DFT results

[HSE06] CoAgSr2N2 (Pmmm, no. 47): calculated VBM–CBM gap = 1.25 eV
[HSE06] GdRbSe2 (R-3m, no. 166): calculated VBM–CBM gap = 2.81 eV